First-principles data

formula  symmetry  functional  result
cubic Cu2 Ga1 Ti1  Fm3̄m, no. 225  r²SCAN  energy of formation -0.27 eV/atom
tetragonal Ge2 La1 Li2  I4/mmm, no. 139  r²SCAN  shear modulus 40 GPa; Young's modulus 95 GPa
Sc5Se2  C2/c  r²SCAN  surface energy of the lowest termination of the easiest face 0.76 J/m²; work function of the lowest termination of the easiest face 2.80 eV
monoclinic Al1 Na1 Te3  P2₁/c, no. 14  r2SCAN+rVV10  bulk modulus 18 GPa